| Formula | Space group | System | Theory | Result |
|---|---|---|---|---|
| perovskite O3RuY (001) surface | - | film thickness 5.1 Å | GGA-PBEsol | density of states within about 0.2 eV of the Fermi energy 0.642 states/eV per atom; electron spin polarization in an energy window around EF 7.36 %; max. atomic spin moment ms 1.531 Bohr magnetons |
| BPt (10-10) surface | P-3m1 | film thickness 10.6 Å | r²SCAN | density of states within about 0.2 eV of the Fermi energy 0.244 states/eV per atom |